Relaxed structures from a DFT study of Ge on As's site at the As core of the 30° Shockley partial in GaAs (F-43m)

They can include metastable forms and reference structures, such as a clean host or a free molecule. Learned potentials proposed many of the starting structures, and made any amorphous part.

The defect in the dipole's cell (As287Ga288Ge, charge -1), relaxed in r2SCAN:
576
Lattice="21.4436 -19.6645 0.9696 20.3312 19.6645 -0.8532 0 0 16.0337" pbc="T T T"
As 12.494 9.409 -0.363
Ga 28.723 10.229 -0.287
As 17.194 6.132 -0.186
As 24.15 6.121 -0.154
Ga 19.513 6.941 -0.153
Ga 26.456 6.937 -0.207
As 19.489 9.395 -0.166
As 26.427 9.387 -0.211
Ga 14.829 10.216 -0.236
Ga 21.805 10.208 -0.159
As 14.856 12.677 -0.208
Ga 24.118 13.482 -0.152
Ga 17.251 3.678 -0.12
Ga 24.215 3.67 -0.1
As 21.807 12.663 -0.123
Ga 17.188 13.488 -0.134
As 24.147 15.935 -0.077
Ga 22.022 0.398 0.044
As 17.252 15.944 -0.048
Ga 19.584 16.777 -0.021
As 12.958 -0.448 0.13
Ga 15.199 0.403 0.061
Ga 26.859 -2.858 0.235
Ga 12.969 -2.903 0.289
As 31.642 -3.584 0.393
Ga 10.734 -6.295 0.475
Ga 31.623 -6.066 0.493
As 10.748 -3.899 0.47
As 8.395 -7.005 0.594
Ga 6.115 -2.887 0.708
Ga 33.999 -2.807 0.859
As 6.141 -0.416 0.856
Ga 3.91 0.436 0.971
As 41.223 -0.424 1.099
Ga 38.935 0.411 1.159
As 4.221 2.883 1.205
As 34.161 -0.365 1.277
Ga 6.584 3.692 1.269
As 6.636 6.15 1.373
Ga 34.489 3.747 1.504
As 34.527 6.188 1.534
Ga 8.984 6.929 1.552
Ga 11.328 10.255 1.615
As 9.569 -0.619 1.739
As 11.42 2.797 1.673
As 32.189 2.995 1.673
As 13.686 6.126 1.717
Ga 29.908 6.997 1.67
As 29.892 9.435 1.693
Ga 13.73 3.665 1.79
Ga 27.678 3.679 1.848
As 27.622 6.134 1.788
Ga 16.013 6.943 1.802
As 16 9.401 1.782
As 22.962 9.39 1.841
Ga 18.325 10.212 1.836
Ga 25.272 10.205 1.802
As 25.267 12.655 1.833
As 18.431 2.856 1.907
As 25.381 2.855 1.908
Ga 20.741 3.67 1.918
As 20.679 6.123 1.859
Ga 22.991 6.937 1.851
As 18.34 12.669 1.873
Ga 20.661 13.488 1.891
As 23.218 -0.42 2.046
As 30.041 -0.408 1.952
Ga 25.518 0.402 2.007
As 20.712 15.943 1.975
Ga 23.031 16.774 1.954
As 16.282 -0.416 2.117
Ga 11.74 0.371 2.076
Ga 18.575 0.406 2.071
As 18.73 -16.789 2.207
Ga 21.043 -15.959 2.175
As 21.042 -3.686 2.189
Ga 16.402 -2.868 2.218
Ga 23.353 -2.871 2.191
As 21.108 -13.503 2.25
Ga 16.499 -12.669 2.311
Ga 23.429 -12.685 2.261
As 16.502 -10.219 2.334
As 23.45 -10.228 2.289
Ga 18.811 -9.405 2.29
Ga 25.775 -9.414 2.332
As 18.788 -6.953 2.273
As 25.767 -6.957 2.305
Ga 21.1 -6.138 2.257
As 14.111 -3.702 2.304
As 28.051 -3.678 2.283
Ga 30.372 -2.821 2.318
Ga 14.153 -6.153 2.352
Ga 28.092 -6.134 2.376
Ga 9.565 -2.978 2.403
Ga 32.169 0.655 2.374
As 30.449 -10.257 2.482
Ga 11.878 -9.442 2.468
As 11.864 -7.004 2.497
As 32.793 -6.932 2.533
Ga 7.239 -6.19 2.611
As 7.259 -3.749 2.664
Ga 7.526 0.394 2.745
Ga 35.135 -6.149 2.755
As 35.19 -3.691 2.841
Ga 37.547 -2.89 2.935
As 2.828 -0.425 2.977
Ga 0.548 0.419 3.037
As 37.789 -0.437 3.145
Ga 35.507 0.366 3.242
As 7.793 2.821 3.26
As 35.617 2.855 3.458
Ga 10.165 3.58 3.596
As 10.163 6.07 3.591
Ga 33.38 6.987 3.56
As 12.494 9.405 3.647
Ga 31.083 3.847 3.688
As 31.05 6.261 3.678
Ga 12.49 6.928 3.695
Ga 28.738 10.228 3.717
As 14.923 2.85 3.84
As 28.84 2.861 3.84
As 17.188 6.124 3.823
Ga 26.464 6.95 3.798
As 19.49 9.393 3.842
As 26.433 9.4 3.796
Ga 14.825 10.219 3.774
Ga 21.808 10.211 3.849
As 14.846 12.683 3.804
As 21.916 2.853 3.931
Ga 17.247 3.668 3.891
Ga 24.218 3.671 3.906
As 24.159 6.125 3.852
Ga 19.509 6.937 3.856
As 21.819 12.667 3.883
Ga 17.179 13.488 3.88
Ga 24.134 13.489 3.855
As 24.185 15.947 3.928
Ga 22.061 0.402 4.042
Ga 28.912 0.381 3.977
As 17.234 15.944 3.972
Ga 19.564 16.774 3.993
As 19.769 -0.418 4.065
As 26.627 -0.422 4.055
Ga 15.056 0.404 4.09
As 22.184 -16.783 4.173
Ga 17.578 -15.965 4.23
Ga 24.516 -15.955 4.183
As 17.577 -3.691 4.217
As 24.53 -3.692 4.219
Ga 19.877 -2.87 4.185
As 12.738 -0.437 4.197
As 17.64 -13.506 4.297
As 24.585 -13.498 4.269
Ga 19.951 -12.684 4.263
Ga 26.918 -12.682 4.334
As 19.966 -10.228 4.291
Ga 22.282 -9.411 4.289
As 15.328 -6.964 4.339
As 22.265 -6.957 4.27
Ga 17.63 -6.142 4.28
Ga 24.585 -6.145 4.294
Ga 12.938 -2.885 4.301
Ga 26.847 -2.866 4.251
As 13.052 -10.244 4.438
As 26.95 -10.22 4.352
Ga 15.35 -9.411 4.35
As 29.298 -6.932 4.407
As 31.659 -3.583 4.397
Ga 29.285 -9.406 4.458
Ga 10.675 -6.138 4.487
Ga 31.628 -6.065 4.498
As 10.636 -3.665 4.495
As 8.386 -6.991 4.601
Ga 6.176 -2.898 4.715
As 6.415 -0.434 4.815
Ga 34.039 -2.845 4.852
Ga 4.093 0.413 4.938
Ga 32.254 0.649 4.857
As 41.149 -0.425 5.129
Ga 38.864 0.414 5.202
As 4.25 2.872 5.202
As 34.377 -0.432 5.272
Ga 6.602 3.673 5.258
As 6.647 6.137 5.366
Ga 34.511 3.75 5.483
As 34.536 6.189 5.542
As 32.228 2.974 5.636
Ga 8.988 6.927 5.555
Ga 11.327 10.255 5.622
As 11.382 2.781 5.709
As 13.675 6.11 5.731
Ga 29.903 7.007 5.708
As 29.89 9.442 5.713
Ga 13.719 3.644 5.811
Ga 27.67 3.684 5.826
As 27.617 6.139 5.797
Ga 16.006 6.933 5.811
As 15.996 9.393 5.788
As 22.961 9.387 5.848
Ga 18.324 10.207 5.843
Ga 25.271 10.199 5.812
As 25.259 12.648 5.848
As 30.242 -0.351 5.946
As 18.437 2.856 5.913
As 25.374 2.855 5.917
Ga 20.747 3.67 5.924
As 20.681 6.122 5.866
Ga 22.993 6.935 5.856
As 18.343 12.663 5.877
Ga 20.664 13.486 5.895
Ga 23.037 16.78 5.95
Ga 18.594 0.406 6.042
Ga 25.482 0.402 6.046
As 20.719 15.942 5.973
As 16.305 -0.423 6.063
As 23.194 -0.423 6.074
As 18.715 -16.787 6.22
Ga 21.033 -15.957 6.187
As 21.04 -3.688 6.204
Ga 16.41 -2.875 6.211
Ga 23.35 -2.873 6.203
As 21.102 -13.501 6.261
Ga 16.505 -12.667 6.317
Ga 23.423 -12.678 6.271
As 16.505 -10.218 6.346
As 23.45 -10.221 6.298
Ga 18.813 -9.405 6.301
Ga 25.777 -9.406 6.344
As 18.788 -6.953 6.287
As 25.775 -6.947 6.314
Ga 14.162 -6.162 6.346
Ga 21.099 -6.14 6.269
As 14.12 -3.711 6.285
As 28.074 -3.658 6.287
Ga 30.4 -2.784 6.317
Ga 11.629 0.378 6.269
Ga 11.878 -9.445 6.44
As 11.867 -7.006 6.435
Ga 28.104 -6.12 6.383
As 30.45 -10.259 6.488
As 32.789 -6.932 6.544
Ga 7.232 -6.21 6.632
Ga 9.529 -3.012 6.621
As 7.227 -3.772 6.713
Ga 35.129 -6.148 6.775
As 35.174 -3.689 6.877
As 2.87 -0.417 6.914
Ga 7.35 0.428 6.946
Ga 37.526 -2.879 6.956
Ga 0.581 0.419 6.991
As 37.702 -0.419 7.2
As 9.518 -0.619 7.26
Ga 35.408 0.443 7.332
As 7.758 2.85 7.29
As 35.599 2.9 7.48
Ga 10.151 3.597 7.631
As 10.154 6.08 7.603
Ga 33.373 6.991 7.565
Ga 31.085 3.728 7.673
As 31.07 6.18 7.675
Ga 12.487 6.931 7.706
As 12.493 9.406 7.654
Ga 28.725 10.227 7.729
As 14.946 2.85 7.849
As 28.813 2.885 7.837
As 17.194 6.131 7.831
Ga 26.457 6.938 7.81
As 26.427 9.388 7.806
Ga 14.828 10.214 7.781
As 14.855 12.675 7.809
Ga 28.999 0.441 7.91
As 21.913 2.851 7.943
Ga 17.258 3.679 7.896
Ga 24.217 3.67 7.917
As 24.151 6.122 7.863
Ga 19.514 6.94 7.863
As 19.489 9.394 7.851
Ga 21.805 10.208 7.858
As 21.807 12.662 7.893
Ga 17.187 13.487 7.883
Ga 24.118 13.479 7.866
As 24.14 15.932 7.941
As 26.699 -0.41 8.032
As 17.251 15.942 7.968
Ga 19.582 16.777 7.996
As 19.727 -0.417 8.082
Ga 15.213 0.409 8.071
Ga 22.026 0.399 8.061
As 22.194 -16.784 8.172
Ga 17.578 -15.959 8.246
Ga 24.525 -15.958 8.183
As 17.562 -3.687 8.229
As 24.54 -3.684 8.225
Ga 19.865 -2.868 8.194
As 12.968 -0.458 8.162
As 17.639 -13.501 8.309
As 24.588 -13.501 8.269
Ga 19.95 -12.682 8.275
Ga 26.924 -12.698 8.335
As 19.969 -10.226 8.301
Ga 22.285 -9.409 8.299
As 22.272 -6.954 8.279
Ga 17.619 -6.14 8.29
Ga 24.591 -6.138 8.301
Ga 12.989 -2.92 8.306
Ga 26.86 -2.857 8.252
As 13.031 -10.226 8.443
As 26.951 -10.231 8.357
Ga 15.339 -9.412 8.359
As 15.314 -6.961 8.352
As 29.293 -6.935 8.416
As 31.642 -3.585 8.409
Ga 29.284 -9.41 8.465
Ga 10.734 -6.306 8.486
Ga 31.622 -6.067 8.509
As 10.758 -3.898 8.493
As 8.394 -7.006 8.613
Ga 6.106 -2.901 8.738
Ga 33.999 -2.807 8.876
As 6.142 -0.427 8.878
Ga 3.903 0.439 8.984
As 41.217 -0.424 9.112
Ga 38.931 0.411 9.174
As 4.223 2.883 9.223
As 34.16 -0.365 9.294
Ga 6.589 3.68 9.292
As 6.638 6.142 9.387
Ga 34.489 3.747 9.521
As 34.527 6.188 9.551
Ga 8.983 6.93 9.572
Ga 11.328 10.255 9.631
As 11.425 2.804 9.701
As 32.189 2.995 9.69
As 13.687 6.128 9.736
Ga 29.908 6.996 9.687
As 29.892 9.434 9.709
As 9.583 -0.627 9.791
Ga 13.74 3.669 9.814
As 27.622 6.134 9.805
Ga 16.015 6.943 9.82
As 16 9.401 9.799
Ga 25.272 10.204 9.82
As 18.433 2.856 9.925
As 25.381 2.855 9.925
Ga 20.743 3.67 9.934
Ga 27.678 3.678 9.865
As 20.679 6.123 9.876
Ga 22.992 6.937 9.868
As 22.962 9.389 9.858
Ga 18.325 10.212 9.853
As 18.339 12.669 9.889
As 25.265 12.654 9.852
Ga 20.66 13.487 9.909
As 30.041 -0.408 9.969
Ga 25.518 0.403 10.024
As 20.709 15.942 9.992
Ga 23.027 16.774 9.976
As 16.281 -0.415 10.131
As 23.219 -0.42 10.064
Ga 11.771 0.388 10.104
Ga 18.575 0.407 10.085
As 18.729 -16.789 10.224
Ga 21.042 -15.959 10.192
As 21.043 -3.686 10.208
Ga 16.407 -2.869 10.233
Ga 23.354 -2.871 10.208
As 21.107 -13.503 10.267
Ga 16.498 -12.669 10.328
Ga 23.428 -12.685 10.278
As 23.45 -10.228 10.306
Ga 18.811 -9.405 10.307
Ga 25.774 -9.413 10.348
As 18.789 -6.953 10.291
As 25.767 -6.956 10.322
Ga 21.1 -6.138 10.274
As 14.117 -3.704 10.326
As 28.051 -3.678 10.3
Ga 30.372 -2.821 10.335
As 16.502 -10.22 10.352
Ga 14.156 -6.157 10.368
Ga 28.092 -6.134 10.393
Ga 9.566 -3.019 10.434
Ga 32.168 0.655 10.392
As 30.448 -10.257 10.498
Ga 11.88 -9.446 10.479
As 11.866 -7.008 10.507
As 32.792 -6.933 10.549
Ga 7.238 -6.197 10.634
As 7.253 -3.754 10.691
Ga 35.135 -6.149 10.771
Ga 7.486 0.405 10.778
As 35.19 -3.692 10.857
Ga 37.546 -2.89 10.952
As 2.821 -0.425 10.987
Ga 0.542 0.419 11.047
As 37.788 -0.436 11.162
Ga 35.506 0.366 11.259
As 7.803 2.824 11.284
As 35.616 2.855 11.475
Ga 10.183 3.588 11.637
As 10.163 6.076 11.607
Ga 33.38 6.989 11.576
Ga 31.083 3.848 11.705
As 31.05 6.262 11.695
Ga 12.492 6.933 11.715
As 12.494 9.408 11.663
Ga 28.737 10.226 11.734
As 17.189 6.126 11.841
Ga 26.464 6.948 11.815
As 26.432 9.398 11.813
Ga 14.826 10.222 11.791
As 14.847 12.684 11.82
As 14.927 2.854 11.861
As 21.915 2.853 11.949
As 28.84 2.861 11.857
Ga 17.249 3.67 11.908
Ga 24.217 3.67 11.923
As 24.158 6.124 11.869
Ga 19.51 6.938 11.873
As 19.49 9.394 11.859
Ga 21.807 10.21 11.866
As 21.817 12.667 11.9
Ga 17.179 13.489 11.897
Ga 24.132 13.489 11.875
As 24.184 15.946 11.946
Ga 28.912 0.381 11.994
As 17.234 15.944 11.989
Ga 19.564 16.775 12.011
As 19.765 -0.418 12.081
As 26.627 -0.422 12.072
Ga 15.052 0.405 12.103
Ga 22.058 0.402 12.058
As 22.183 -16.783 12.189
Ga 17.578 -15.964 12.247
Ga 24.515 -15.954 12.204
As 17.575 -3.69 12.236
As 24.53 -3.692 12.236
Ga 19.875 -2.869 12.202
As 12.739 -0.427 12.226
As 17.64 -13.505 12.315
As 24.585 -13.498 12.285
Ga 19.95 -12.684 12.281
Ga 26.918 -12.684 12.349
As 19.965 -10.227 12.309
Ga 22.282 -9.411 12.306
As 22.265 -6.956 12.288
Ga 17.629 -6.141 12.296
Ga 24.585 -6.145 12.311
Ga 12.93 -2.879 12.316
Ga 26.847 -2.866 12.268
As 26.95 -10.221 12.366
Ga 15.349 -9.41 12.367
As 15.326 -6.963 12.358
As 29.298 -6.932 12.423
As 31.659 -3.582 12.414
As 13.05 -10.242 12.454
Ga 29.285 -9.406 12.475
Ga 10.678 -6.146 12.497
Ga 31.629 -6.065 12.515
As 10.64 -3.684 12.52
As 8.386 -6.995 12.622
Ga 6.175 -2.896 12.75
As 6.39 -0.432 12.84
Ga 34.04 -2.845 12.869
Ga 4.081 0.414 12.947
Ga 32.255 0.65 12.875
As 41.151 -0.425 13.144
Ga 38.865 0.414 13.218
As 4.248 2.873 13.219
As 34.378 -0.431 13.29
Ga 6.6 3.676 13.284
As 6.647 6.141 13.38
Ga 34.511 3.752 13.5
As 34.535 6.192 13.56
Ga 8.989 6.93 13.575
Ga 11.328 10.257 13.64
As 11.402 2.794 13.721
As 32.227 2.975 13.653
As 13.683 6.124 13.748
Ga 29.902 7.008 13.725
As 29.89 9.443 13.73
Ga 13.718 3.661 13.827
Ga 27.669 3.684 13.843
As 27.617 6.139 13.814
Ga 16.01 6.942 13.828
As 16 9.4 13.805
Ga 25.266 10.195 13.829
As 18.435 2.855 13.931
As 25.374 2.855 13.934
Ga 20.744 3.669 13.942
As 20.679 6.121 13.883
Ga 22.991 6.933 13.873
As 22.958 9.383 13.866
Ga 18.326 10.211 13.86
As 25.255 12.64 13.866
As 18.344 12.666 13.894
Ga 20.665 13.488 13.912
As 30.242 -0.351 13.963
As 20.72 15.944 13.99
Ga 23.038 16.782 13.968
As 16.298 -0.42 14.081
As 23.191 -0.423 14.091
Ga 18.587 0.405 14.058
Ga 25.481 0.402 14.062
As 18.715 -16.787 14.237
Ga 21.033 -15.957 14.204
As 21.038 -3.687 14.222
Ga 16.401 -2.872 14.227
Ga 23.348 -2.873 14.22
As 21.103 -13.501 14.277
Ga 16.504 -12.666 14.334
Ga 23.424 -12.678 14.288
As 23.451 -10.221 14.314
Ga 18.811 -9.404 14.319
As 18.786 -6.952 14.305
As 25.775 -6.947 14.33
Ga 21.097 -6.139 14.286
As 14.111 -3.705 14.304
As 28.074 -3.659 14.304
Ga 30.4 -2.784 14.334
Ga 11.551 0.367 14.274
As 16.503 -10.217 14.364
Ga 25.778 -9.406 14.359
Ga 14.156 -6.154 14.362
Ga 28.104 -6.12 14.4
As 30.451 -10.257 14.505
Ga 11.877 -9.441 14.458
As 11.864 -7.004 14.455
As 32.789 -6.931 14.561
Ga 7.223 -6.21 14.65
Ga 9.532 -2.957 14.632
As 7.24 -3.784 14.73
Ga 35.13 -6.147 14.792
As 35.175 -3.688 14.894
As 2.87 -0.415 14.932
Ga 37.527 -2.878 14.974
Ga 0.583 0.418 15.008
Ga 7.388 0.424 14.962
Ge 9.511 -0.609 15.21
As 37.705 -0.419 15.218
Ga 35.411 0.443 15.349
As 7.744 2.86 15.311
As 35.6 2.901 15.496
Ga 10.14 3.594 15.631
As 10.155 6.08 15.619
Ga 33.372 6.994 15.583
Ga 31.085 3.729 15.69
As 31.07 6.181 15.693
Ga 12.486 6.934 15.721
Ga 28.998 0.441 15.927
As 14.943 2.848 15.864
As 28.812 2.885 15.854
As 26.699 -0.41 16.048
As 21.911 2.85 15.96
As 19.723 -0.416 16.098
As 22.193 -16.785 16.189
Ga 24.525 -15.958 16.2
As 17.557 -3.685 16.245
As 24.54 -3.684 16.242
Ga 19.861 -2.868 16.211
Ga 17.579 -15.959 16.263
As 17.639 -13.501 16.326
As 24.589 -13.501 16.285
Ga 19.951 -12.682 16.291
As 19.969 -10.226 16.317
Ga 22.285 -9.409 16.316
As 22.271 -6.954 16.295
Ga 17.615 -6.137 16.307
Ga 24.591 -6.139 16.318
Ga 26.925 -12.696 16.35
As 26.952 -10.23 16.373
Ga 15.336 -9.408 16.377
As 15.31 -6.958 16.368
As 29.294 -6.935 16.433
As 13.029 -10.222 16.463
Ga 29.284 -9.41 16.482
